GGA-PBEsol gives an isolated sheet of Ge5 S4 Se8 Sn1 a VBM depth below vacuum of 5.75 eV.
rev-vdW-DF2 gives an isolated sheet of Bi1 Sb1 Te3 [R3m] (1 layer) a VBM depth below vacuum of 5.34 eV.
BLYP+D3 gives a (100)-oriented surface of Al2 Ba1 Te4 [P4/nbm] (12.7 Å film) a VBM depth below vacuum of 5.04 eV.
r2SCAN+D3(BJ) predicts that a (100)-oriented surface of In5 P3 Sb2 [C2] (9.7 Å film) has a VBM depth below vacuum of 4.52 eV.
HISS predicts that a (11-20)-oriented surface of In1 P1 S1 Zn1 [R3m] (16.0 Å film) has a VBM depth below vacuum of 6.13 eV.
HISS predicts that a (001)-oriented surface of Cl3 K1 Mn1 [P2_1/m] (8.0 Å film) (remark: not the ground state) has a VBM depth below vacuum of 7.55 eV.
r2SCAN+D3(BJ)-ATM+SOC predicts that the (10-10) surface of KSrSb [P63/mmc] (15.0 Å film) has a VBM depth below vacuum of 3.64 eV.
r2SCAN+rVV10 gives a (11-20)-oriented surface of At1 Co1 O6 Pb1 [P312] (7.8 Å film) a VBM depth below vacuum of 6.26 eV.
r2SCAN+SOC predicts that a (10-10)-oriented surface of Ba1 Sb1 Tl1 [P6_3mc] (12.6 Å film) has a VBM depth below vacuum of 3.18 eV.
GGA-PBEsol gives the (11-20) surface of CdInPS [R3m] (6.2 Å film) a VBM depth below vacuum of 5.55 eV.
HSE predicts that a (100)-oriented surface of Cd1 S5 Zn4 [Imm2] (5.8 Å film) has a VBM depth below vacuum of 6.65 eV.
HSE06+D3 predicts that an isolated sheet of Au1 H1 S1 [Aem2] (3 layers) has a VBM depth below vacuum of 5.38 eV.
HSE gives a (110)-oriented surface of Hg1 Mg1 Se2 [I-42d] (10.6 Å film) a VBM depth below vacuum of 6.33 eV.
r²SCAN predicts that the (001) surface of Gd2ZrO5 [Cmcm] (5.4 Å film) has a VBM depth below vacuum of 4.05 eV.
rev-vdW-DF2 gives a (001)-oriented surface of Ag1 As2 [P2_1/c] (15.4 Å film) a VBM depth below vacuum of 4.73 eV.
vdW-DF-cx gives a (110)-oriented surface of Al1 F4 Na1 [Cmcm] (10.6 Å film) a VBM depth below vacuum of 7.93 eV.
LDA predicts that a (010)-oriented surface of As4 Ba2 In2 Sr1 [C2/m] (4.3 Å film) has a VBM depth below vacuum of 2.53 eV.
GGA-PBEsol gives a (100) surface slab of F6 Mn1 Na1 Rb2 (about 12 Å thick) a VBM depth below vacuum of 4.72 eV.
GGA-PBEsol gives the (010) surface of In2B2PAs3 [Cm] (9.3 Å film) a VBM depth below vacuum of 4.40 eV.
HISS predicts that a (11-20) surface slab of Al1 Ba1 H1 Sn1 (about 11 Å thick (on the ordered crystal's own axes)) has a VBM depth below vacuum of 4.08 eV.
GGA-PBEsol predicts that the (11-20) surface of BaZn2Sb2 [P-3m1] (4.5 Å film) has a VBM depth below vacuum of 3.87 eV.
r²SCAN predicts that the (11-20) surface of HgBiAs [P3m1] (6.1 Å film) has a VBM depth below vacuum of 4.54 eV.
LDA gives an isolated sheet of Ga1 Ge1 Sb1 Se1 [P3m1] (2 layers) (remark: doubtful) a VBM depth below vacuum of 5.10 eV.
HSE gives the (010) surface of Ag2ClBr [Fmm2] (17.7 Å film) a VBM depth below vacuum of 6.98 eV.